{"compound": "hexagonal Ti6AlGe", "space_group": "P-6m2", "method": "DFT-r2SCAN", "net magnetic moment μ [μ_B/atom]": 0.00}
{"compound": "ML Bi2Te3 in contact with Bi(0001)", "method": "r²SCAN+rVV10 with HSE06 band edges", "remark": "this method failed a lab check: a barrier's change between two contacts, against spectra", "hole injection barrier [eV]": 1.40}
{"compound": "Rh3Al on amorphous HfO2", "method": "DFT-r2SCAN", "remark": "a learned potential made the glass; this method failed a lab check: effective work function on HfO₂", "EWF [eV]": 4.52}
{"compound": "P4/mmm Ba2Nb5O9(001) on F-43m CdSe(110)", "method": "r²SCAN+rVV10 with HSE06 band edges", "remark": "this method failed a lab check: a barrier's change between two metals on one substrate", "electron injection barrier [eV]": -0.796, "hole injection barrier [eV]": 2.19}
{"compound": "BaSiN2(010)/Zr3GeO8(101) junction", "method": "r²SCAN+rVV10 with HSE06 band edges", "valence band step from Zr3GeO8 to BaSiN2 [eV]": 2.99, "conduction band step from Zr3GeO8 to BaSiN2 [eV]": 1.42}
{"compound": "ZrIr3(111) on PtF4(010), coincidence cell 2", "method": "r²SCAN+rVV10 with HSE06 band edges", "remark": "this method failed a lab check: a barrier's change between two metals on one substrate", "electron injection barrier [eV]": 0.539, "hole injection barrier [eV]": 2.76}
{"compound": "Fm-3m BaF2(111) on I-42d CuPN2(100)", "method": "r²SCAN+rVV10 with HSE06 band edges", "valence band step from CuPN2 to BaF2 [eV]": -3.61, "conduction band step from CuPN2 to BaF2 [eV]": 1.94}
{"compound": "P-4m2 InGaP2(100) [zincblende (110)] on P42/mnm GeO2(110)", "method": "r²SCAN+rVV10", "work of separation [J/m²]": 0.747, "shortest nearest-neighbor distance across the interface [Å]": 1.66, "dipole-induced potential shift at the interface [eV]": -1.45}